Calculated properties

| formula | symmetry | system | theory | remark | result |
|---|---|---|---|---|---|
| clean Ir(111) surface | - | band of the Mo-Cl stretch of Cl bonded to Mo (one mode per cell) at the reacting site before the step MoO2Cl* → MoO2* + Cl* (earlier: MoO2Cl2 dissociates at its bond to Cl), simulation cell of 1.0 nm² | rev-vdW-DF2 | such values missed their lab check in r2SCAN+rVV10 | ν̃_harm 411 cm^-1 |
| α-cristobalite SiO2(101) slab bearing 4.9 OCH3 per square nanometer of surface | - | band of the O-C stretch of CH3 bonded to O (mixed with the Si-O stretch of O bonded to C and Si; 8 modes per cell), simulation cell of 1.6 nm² | r2SCAN+rVV10 | such values missed their lab check in r2SCAN+rVV10 | harmonic vibrational frequency (intensity-weighted average) 1136 cm^-1; harmonic frequency ω of the deuterated analog (D for H) 1158 cm^-1 |
| wurtzite gallium mononitride | - | complex of a fluorine dopant on a nitrogen site and a beryllium dopant on a gallium site, charge +1, Cs symmetry, local vibrational mode: the highest of 5 | PBEsol at r2SCAN's lattice | - | ν_harm 787 cm^-1 |
| wurtzite aluminium nitride | - | complex of interstitial nitrogen and a silicon dopant on an aluminum site, charge 0, Cs symmetry, local vibrational mode: the highest of 2, an asymmetric N-N-Si stretch | r²SCAN | - | ν_harm 1208 cm^-1; harmonic wavenumber after ¹⁴N → ¹⁵N isotopic substitution at the defect N atom 1181 cm^-1; harmonic frequency with the defect's ²⁸Si replaced by ³⁰Si 1204 cm^-1; ω_harm (¹⁴N → ¹⁵N at an N 1.48 Å from the defect N) 1200 cm^-1 |
| (-111) facet of monoclinic HfO2 hydroxylated to 2.3 terminal and 2.3 bridging OH sites per nm² | - | band of the Hf-O stretch of O bonded to Hf and Mo (mixed with the skeletal bend at Mo bonded to four F and three O; symmetric Mo-F stretch of F bonded to Hf and Mo; one mode per cell) at the reacting site after the step O-MoF5* + H2O → O-MoF4(OH)* + HF (earlier: MoF6 binds at O-H and loses F as HF), simulation cell of 1.3 nm² | GGA-PBEsol | such values missed their lab check in r2SCAN+rVV10; other bonds also changed, which the equation doesn't show; the product may have lower forms; less sure, as it couples to atoms that were held | ν̃_harm 389 cm^-1 |
| Si(110) covered with hydrogen except at the reacting site | - | band of the twist of SiH2 bonded to Ge and Si (mixed with the rock of SiH3 bonded to Si; one mode per cell) at the reacting site after the step Si2H6(g) → Si2H5* + H* (at two bonded surface atoms (bare Si and bare Ge)), simulation cell of 1.3 nm² | r2SCAN+rVV10 | the product may have lower forms | ν̃_harm 702 cm^-1; harmonic frequency ω of the deuterated analog (D for H) 509 cm^-1 |
| 4H-carborundum | - | complex of a fluorine interstitial and a magnesium dopant on a silicon site, 4H polytype, charge -1, C1 but nearly Cs symmetry, local vibrational mode: the 3rd highest of 6 found about its light atoms, mostly of atoms other than the defect's F and Mg | HSE06 at r2SCAN's lattice | the structure changed as it relaxed; further local modes may be missing; may lie within the host's longitudinal optical band | ν_harm 985 cm^-1 |
| hexagonal La2O3 | P-3m1 | interstitial H next to interstitial H, charge 0, C2h symmetry, local vibrational mode: the 3rd highest of 4, mainly a rattling of the whole H2 molecule | HSE06 at r2SCAN's lattice | - | ν_harm 712 cm^-1 |
| zinc-blende gallium(III) antimonide | - | complex of a hydrogen interstitial and a hydrogen interstitial, charge 0, C1 but nearly Cs symmetry, local vibrational mode: the highest of 4, mainly a stretch of H-H | RPBE at r2SCAN's lattice | - | harmonic mode frequency ω (64-site supercell, Brillouin zone sampled at one point) 3993 cm^-1 |
| hydroxylated α-Al2O3(0001) slab bearing 15.3 bridging OH per square nanometer of surface | - | band of the bend of CH bonded to two C and Ru (mixed with the C-C stretch of CH bonded to two C and Ru; the highest in wavenumber of 5 such; 2 modes per cell) at the reacting site after the step O-H* + RuCp2 → O-Ru(C5H5)* + CpH, simulation cell of 1.4 nm² | rev-vdW-DF2 | such values missed their lab check in r2SCAN+rVV10; the product may have lower forms | harmonic vibrational frequency (intensity-weighted average) 1373 cm^-1 |
| clean Ru(0001) surface | - | band of the antisymmetric deformation of CH3 bonded to Si (mixed with the umbrella of CH3 bonded to N; the higher in wavenumber of 2 such; 3 modes per cell) at the reacting site after the step SiMe3* → SiMe2* + Me* (earlier: SiMe3(NMe2) dissociates at its bond to NMe2), simulation cell of 1.0 nm² | GGA-PBEsol | such values missed their lab check in r2SCAN+rVV10; the product may have lower forms | harmonic vibrational frequency (intensity-weighted average) 1357 cm^-1 |
| amorphous InGaZnO4 with 6.9 OH/nm² | - | band of the O-H stretch of hydrogen-bonded OH bonded to two Zn (one mode per cell) at the reacting site after the step O-H* + O-WF5* → (O)2WF4* + HF (earlier: WF6 binds at O-H and loses F as HF), simulation cell of 1.2 nm² | r2SCAN+rVV10 | such values missed their lab check in r2SCAN+rVV10; one small patch, and a learned potential made the glass; the product may have lower forms | ν̃_harm 3620 cm^-1; harmonic frequency ω of the deuterated analog (D for H) 2637 cm^-1 |
| wurtzite zinc monoxide | P6_3mc | complex of a lithium interstitial and a sodium dopant on a zinc site, charge 0, Cs symmetry, local vibrational mode: the highest of 2 | RPBE at r2SCAN's lattice | its lab check passed, but had no case like this; the structure may be metastable in r2SCAN | ν_harm 650 cm^-1 |
| β-Si3N4(0001) (NH2: 6.0 nm⁻², NH: 6.0 nm⁻²) | - | band of the antisymmetric N-H stretch of weakly hydrogen-bonded NH2 bonded to Si (one mode per cell) at the reacting site after the step N-H* + Ru(EtCp)(dmpd) → N-Ru(EtCp)* + Hdmpd (dmpd = 2,4-dimethylpentadienyl), simulation cell of 1.5 nm² | rev-vdW-DF2 | such values missed their lab check in r2SCAN+rVV10; the product may have lower forms | ν̃_harm 3486 cm^-1 |
| clean Rh(111) surface | - | band of the antisymmetric C-H stretch of CH3 bonded to In (4 modes per cell) at the reacting site after the step InMe3 → InMe2* + Me*, simulation cell of 1.0 nm² | GGA-PBEsol | such values missed their lab check in r2SCAN+rVV10; the product may have lower forms | harmonic vibrational frequency (intensity-weighted average) 3067 cm^-1 |
| 3C-gallium monophosphide | - | complex of a hydrogen interstitial and a silicon dopant on a gallium site, charge 0, C3v symmetry, local vibrational mode: the 2nd highest of 4, a bend or wag of H across its bond to Si, 2-fold degenerate | HSE06 at r2SCAN's lattice | - | harmonic mode frequency ω (64-site supercell, Brillouin zone sampled at one point) 981 cm^-1 |
| cubic yttrium sesquioxide | Ia-3 | complex of an aluminum dopant on an yttrium site and an aluminum dopant on an yttrium site, charge 0, C1 symmetry, local vibrational mode: the 2nd highest of 3, mainly a stretch of O-Al | PBEsol at r2SCAN's lattice | its lab check passed, but had no case like this; the structure may be metastable in r2SCAN; may lie within the host's longitudinal optical band | ν_harm 615 cm^-1 |
| zinc-blende indium monophosphide | - | complex of a hydrogen interstitial and a tin dopant on an indium site, charge 0, C3v symmetry, local vibrational mode: the 2nd highest of 4, a bend or wag of H across its bond to P, 2-fold degenerate | HSE06 at r2SCAN's lattice | - | harmonic mode frequency ω (64-site supercell, Brillouin zone sampled at one point) 779 cm^-1 |